Calculated properties

We ran HSE06 (with PBE's spin-orbit coupling added) on orthorhombic BiCl2CuS (Cmcm) (gap: HSE06, wavelength: 1550, thickness: 500) and found that its calculated excess of the least direct gap over the band gap with spin-orbit coupling is 0.01 eV.
When SrCd2I6 (P-3m1) (gap: HSE06, wavelength: 589, thickness: 500) is calculated with HSE06 (with PBE's spin-orbit coupling added), the calculated excess of the least direct gap over the band gap with spin-orbit coupling is 0.08 eV.
When AgAlTe2 (I-42d) (gap: HSE06, wavelength: 589, thickness: 500) is calculated with HSE06 (with PBE's spin-orbit coupling added), the calculated excess of the least direct gap over the band gap with spin-orbit coupling is 0.00 eV.
We ran HSE06 (with PBE's spin-orbit coupling added) on orthorhombic HgRb2Te2 (Ibam) (gap: HSE06, wavelength: 589, thickness: 500) and found that its calculated excess of the least direct gap over the band gap with spin-orbit coupling is 0.12 eV.
We ran HSE06 (with PBE's spin-orbit coupling added) on ZnTe (F-43m) (gap: HSE06, wavelength: 589, thickness: 500) and found that its calculated excess of the least direct gap over the band gap with spin-orbit coupling is 0.00 eV.